a single Ti atom on unsupported monolayer hexagonal BN with a six-atom ring hole passivated by 6 H, one per rim atom was studied in HSE06+rVV10 on r²SCAN+rVV10 geometries (remark: the same calculation in r2SCAN+rVV10 missed its lab check), where its binding energy at the most stable site, relative to the free atom (positive = bound) equals 0.73 eV and its energy of the most strongly bound site measured from the adatom state on the pristine sheet equals -0.04 eV.
single Mg atom on a freestanding 1L graphene sheet with no defects was studied in rev-vdW-DF2 on r²SCAN+rVV10 geometries (remark: the same calculation in r2SCAN+rVV10 missed its lab check), where its binding energy at the most stable site, relative to the free atom (positive = bound) equals 0.15 eV and its ΔETS for atom permeation, referenced to the gas-phase atom equals 9.90 eV.
Mg/1T-PtSe₂ monolayer with one upper-face Se monovacancy (one Mg atom, no substrate) was studied in HSE06+rVV10 on r²SCAN+rVV10 geometries (remark: the same calculation in r2SCAN+rVV10 missed its lab check), where its binding energy at the most stable site, relative to the free atom (positive = bound) equals 2.81 eV, its ΔETS for atom permeation, referenced to the gas-phase atom equals -1.10 eV, its energy of the most strongly bound site measured from the adatom state on the pristine sheet equals -2.00 eV and its energy relative to an adatom on the pristine sheet at the transition state for passing through equals -0.29 eV.
Within RPBE on r²SCAN+rVV10 geometries, a single Ga adatom on freestanding monolayer graphene with a divacancy edged by 4 alternating N and O dopants (remark: the same calculation in r2SCAN+rVV10 missed its lab check) is found to have a binding energy at the most stable site, relative to the free atom (positive = bound) of 1.87 eV, a ΔETS for atom permeation, referenced to the gas-phase atom of 0.49 eV, an energy of the most strongly bound site measured from the adatom state on the pristine sheet of -1.39 eV and an energy relative to an adatom on the pristine sheet at the transition state for passing through of 0.97 eV.
one Zn atom on free-standing monolayer 1H-MoS2 with three empty S columns about one ring was studied in HSE06+rVV10 on r²SCAN+rVV10 geometries (remark: the same calculation in r2SCAN+rVV10 missed its lab check), where its binding energy at the most stable site, relative to the free atom (positive = bound) equals 2.19 eV, its ΔETS for atom permeation, referenced to the gas-phase atom equals -0.52 eV, its energy of the most strongly bound site measured from the adatom state on the pristine sheet equals -1.98 eV and its energy relative to an adatom on the pristine sheet at the transition state for passing through equals -0.31 eV.
single K atom on freestanding 1T-PtS₂ monolayer with two S vacancies at nearest sites on opposite faces was studied in RPBE on r²SCAN+rVV10 geometries (remark: the same calculation in r2SCAN+rVV10 missed its lab check; the empty opening is metastable), where its binding energy at the most stable site, relative to the free atom (positive = bound) equals 2.65 eV, its ΔETS for atom permeation, referenced to the gas-phase atom equals 1.29 eV, its energy of the most strongly bound site measured from the adatom state on the pristine sheet equals -0.99 eV and its energy relative to an adatom on the pristine sheet at the transition state for passing through equals 2.94 eV.
Au adatom on freestanding perfect graphene, biaxially stretched by 2% was studied in rev-vdW-DF2 on r²SCAN+rVV10 geometries (remark: the same calculation in r2SCAN+rVV10 missed its lab check), where its binding energy at the most stable site, relative to the free atom (positive = bound) equals 0.40 eV and its ΔETS for atom permeation, referenced to the gas-phase atom equals 9.67 eV.
Within r²SCAN+rVV10, one Sn atom on free-standing monolayer 1H-MoS2 with a 21.8° tilt boundary of pentagons and heptagons, with S-S bonds (remark: this method missed its lab check) is found to have a binding energy at the most stable site, relative to the free atom (positive = bound) of 2.57 eV, a ΔE at the most stable site vs. bulk Sn of 0.82 eV and an energy of the most strongly bound site measured from the adatom state on the pristine sheet of -1.38 eV.
one Cr atom on a substrate-free 1H-NbS₂ single layer with an isolated S vacancy in the upper atomic plane of S was studied in rev-vdW-DF2 (remark: the same calculation in r2SCAN+rVV10 missed its lab check), where its binding energy at the most stable site, relative to the free atom (positive = bound) equals 3.55 eV, its ΔETS for atom permeation, referenced to the gas-phase atom equals -1.53 eV, its ΔE at the most stable site vs. bulk Cr equals 0.79 eV, its transition-state energy for passing through the sheet, relative to bulk Cr equals 2.80 eV, its energy of the most strongly bound site measured from the adatom state on the pristine sheet equals 0.48 eV and its energy relative to an adatom on the pristine sheet at the transition state for passing through equals 2.49 eV.
one Sr atom on free-standing monolayer 1H-MoS2 with a vacancy of one Mo and all its six S neighbours was studied in HSE06+rVV10 on r²SCAN+rVV10 geometries (remark: the same calculation in r2SCAN+rVV10 missed its lab check; the empty opening is metastable), where its binding energy at the most stable site, relative to the free atom (positive = bound) equals 5.50 eV, its ΔETS for atom permeation, referenced to the gas-phase atom equals -4.41 eV, its energy of the most strongly bound site measured from the adatom state on the pristine sheet equals -3.86 eV and its energy relative to an adatom on the pristine sheet at the transition state for passing through equals -2.77 eV.
Within PBEsol on rescaled r²SCAN geometries, the W-N pair (W on Al's site and interstitial N) in Al in Fm-3m, no. 225 (cell with 108 lattice sites, defect–defect distance 3.50 Å, 2 bridging host atoms, N 4-fold coordinated to Al) (remark: not checked against measurements; takes r2SCAN's k-mesh correction, which is too large for this functional; the interaction reaches far, so further shells and periodic images may matter; may not be converged with the k-mesh) is found to have a binding energy Eb (positive values indicate an attractive interaction) of -0.064 eV.
one Cd adatom on free-standing graphene with a V2(H)4 divacancy, i.e. one H bonded to each of the 4 rim atoms was studied in r²SCAN+rVV10 (remark: this method missed its lab check), where its binding energy at the most stable site, relative to the free atom (positive = bound) equals 0.21 eV, its ΔETS for atom permeation, referenced to the gas-phase atom equals 3.69 eV, its ΔE at the most stable site vs. bulk Cd equals 1.11 eV, its transition-state energy for passing through the sheet, relative to bulk Cd equals 5.01 eV, its energy of the most strongly bound site measured from the adatom state on the pristine sheet equals -0.04 eV and its energy relative to an adatom on the pristine sheet at the transition state for passing through equals 3.86 eV.